Simulation summary

At the DFT-r2SCAN level, CaIrAs (calcium iridium arsenide) (I41md) shows a quadrupole coupling size (As) of 44.6 MHz and a highest NQR line (As) of 24.0 MHz. According to r²SCAN+U, Mn2CaO4 marokite has a quadrupole coupling size (Mn) of 33.2 MHz and a highest NQR line (Mn) of 9.25 MHz. At the DFT-r2SCAN level, Pd7InAs2 (I4/mmm) shows a quadrupole coupling size (As) of 13.6 MHz and a highest NQR line (As) of 6.81 MHz. At the DFT-r2SCAN level, SrIrO3 (R-3c) shows a quadrupole coupling size (O) of 8.23 MHz and a highest NQR line (O) of 2.47 MHz. At the DFT-r2SCAN level, SmScGe (samarium scandium germanide) (I4/mmm) shows a quadrupole coupling size (Ge) of 4.12 MHz and a highest NQR line (Ge) of 0.687 MHz. At the DFT-r2SCAN level, CaLaCuSi3 (calcium lanthanum copper silicide) (Fmmm) shows a quadrupole coupling size (La) of 9.28 MHz, a highest NQR line (La) of 1.87 MHz, a field gradient Vzz (Cu) of 2.53 ×10²¹ V/m², a field gradient's asymmetry (Cu) of 0.35, a quadrupole coupling size (Cu) of 13.5 MHz and a highest NQR line (Cu) of 6.87 MHz. According to DFT-r2SCAN, the Hf-Mn-Ga compound Hf3Mn2Ga (P4/mmm) has a quadrupole coupling size (Ga) of 9.70 MHz and a highest NQR line (Ga) of 4.85 MHz. At the DFT-r2SCAN level, La6PdCu (I4/mmm) shows a quadrupole coupling size (Cu) of 12.8 MHz and a highest NQR line (Cu) of 6.39 MHz. According to DFT-r2SCAN, Sr2PtRuO6 (strontium platinum ruthenium oxide) (C2/m) has a quadrupole coupling size (Ru) of 174 MHz and a highest NQR line (Ru) of 51.8 MHz. According to r²SCAN+rVV10, Cr2Te2BrCl (Pmm2) has a quadrupole coupling size (Cl) of 17.9 MHz and a highest NQR line (Cl) of 9.45 MHz. According to DFT-r2SCAN, the Sc-Mg-Zr-Zn compound ScMgZrZn (P4mm) has a quadrupole coupling size (Mg) of 0.194 MHz, a highest NQR line (Mg) of 0.058 MHz, a field gradient Vzz (Zr) of 1.80 ×10²¹ V/m², a field gradient's asymmetry (Zr) of 0.00, a quadrupole coupling size (Zr) of 7.67 MHz and a highest NQR line (Zr) of 2.30 MHz. At the DFT-r2SCAN level, Nb2VS4 (C2/m) shows a quadrupole coupling size (V) of 1.33 MHz and a highest NQR line (V) of 0.272 MHz. At the DFT-r2SCAN level, the V-Co-Au compound V2Co2Au (P4/mbm) shows a quadrupole coupling size (Co) of 27.2 MHz and a highest NQR line (Co) of 5.82 MHz. According to DFT-r2SCAN, La5CoGe2 (lanthanum cobalt germanide) (Pbam) has a quadrupole coupling size (Ge) of 15.6 MHz and a highest NQR line (Ge) of 2.42 MHz. According to DFT-r2SCAN, the Ca-Cu-Al compound CaCuAl6 (P4/mmm) has a quadrupole coupling size (Cu) of 4.02 MHz and a highest NQR line (Cu) of 2.01 MHz. According to DFT-r2SCAN, the Nb-Ni-In compound Nb2Ni2In (P4/mbm) has a quadrupole coupling size (Ni) of 12.0 MHz, a highest NQR line (Ni) of 6.03 MHz, a field gradient Vzz (In) of 9.61 ×10²¹ V/m², a field gradient's asymmetry (In) of 0.00, a quadrupole coupling size (In) of 179 MHz and a highest NQR line (In) of 29.9 MHz.